First-principles data

DFT-LDA predicts that the copper lead telluride Cu2PbTe3 in Imm2 (on the lattice of Cu2SnTe3) has a DOS near E_F (about ±0.2 eV) of 0.509 states/eV per atom.
SevenNet-0 (machine-learned potential) predicts that La6As3P in Cm (+1.5% uniaxial strain along [100], other dimensions held) has a strain energy of 1.178 meV atom⁻¹ and a uniaxial stress (+ tensile, − compressive) of 0.795 GPa.
GFN1-xTB (tight binding) gives the In-Sn compound InSn7 in I-42m (remark: without LO-TO splitting) a maximum zone-center phonon frequency (no LO-TO splitting) of 246 cm⁻¹.
DFT (r2SCAN) gives the indium bismuth antimonide In4BiSb3 in I4mm (at 1.5 GPa) a DOS near E_F (about ±0.2 eV) of 0.271 states/eV per atom.
DFT (PBEsol) predicts that the scandium hafnium zirconium nitride ScHfZr2N in P4/mmm has a ΔH_f of -0.78 eV atom⁻¹.
AM05 predicts that the Mg-Ti-Ga compound MgTiGa2 in P4/mmm (+1.6% uniaxial strain along [001]) has a lowest ω_opt(Γ) (< 0 if imaginary) of 152.0 cm⁻¹.
WC predicts that titanium arsenide in P-6m2 (-3% biaxial strain in the (0001) plane) has a magnetic moment per atom of 0.35 μ_B/atom.
DFT (r2SCAN) gives the scandium niobium boride ScNb2B6 in P6/mmm an elastic modulus C33 of 436.7 GPa, an elastic modulus C44 of 250.7 GPa, an isotropic Poisson ratio (VRH) of 0.160, a longitudinal wave speed c_L in a polycrystal of 9.946 km/s, a shear sound speed (polycrystalline) of 6.329 km/s and a Debye temperature from elastic constants of 982.7 K.
r2SCAN+D3(BJ) predicts that Mg2GaPN4 in Pmn21 (+0.8% biaxial strain in the (001) plane) has a strain energy of 1.592 meV atom⁻¹ and an average in-plane stress (σ_xx + σ_yy)/2 (tensile > 0) of 2.896 GPa.
DFT (r2SCAN) predicts that Hf3ZrO in Pm-3m has a ΔH_f of -1.16 eV atom⁻¹.
DFT-LDA predicts that the tantalum vanadium carbide Ta5VC6 in P-3m1 has a DOS near E_F (about ±0.4 eV) of 0.365 states/eV per atom.
hybrid DFT (HSE06) predicts that Au2SiS3 in Cc has a calculated minimum direct band gap of 3.179 eV, a hole effective mass m_h* harmonically averaged over directions of 0.730 m0, a Voigt–Reuss–Hill shear modulus of 12.42 GPa, a VRH Young's modulus of 29.06 GPa, an isotropic Poisson ratio (VRH) of 0.170 and a longitudinal wave speed c_L in a polycrystal of 2.275 km/s.
r2SCAN0 predicts that FeTaO4 in I-4m2 (-3.6% biaxial strain in the (001) plane, other dimensions held) has a calculated bandgap of 4.51 eV.
hybrid DFT (HSE06) gives the yttrium scandium aluminum nitride Y2Sc2AlN5 in R3m (-1% uniaxial strain along [1-100]) an atomic volume of 11.9 Å³ per atom.
DFT-LDA predicts that the yttrium scandium indium nitride Y2ScInN4 in P4/mmm (+1.5% biaxial strain in the (001) plane) has a strain energy of 6.911 meV atom⁻¹ and an average in-plane stress (σ_xx + σ_yy)/2 (tensile > 0) of 5.372 GPa.
SevenNet-0 (machine-learned potential) gives the silver copper gallium oxide AgCu2GaO4 in I-42m a bulk modulus B_0 of 94 GPa.